First-principles data

Crystal; Space group; System; Theory; Superconducting transition temperature from anisotropic Eliashberg theory in r2SCAN, including any correction for spin-orbit coupling [K]
Sc2N; R-3m; -; anisotropic Eliashberg theory in r²SCAN; 0.6
cubic In₂GaS₄; Fd3̄m, No. 227; spin-orbit: if heavy; anisotropic Eliashberg theory in r²SCAN; 4.7
rhombohedral La₃Pd₄; R3̄, No. 148; spin-orbit: if heavy; anisotropic Eliashberg theory in r²SCAN; 0.6
hexagonal BaMg₃Zn₂; P6/mmm, No. 191; spin-orbit: if heavy; anisotropic Eliashberg theory in r²SCAN; 1.2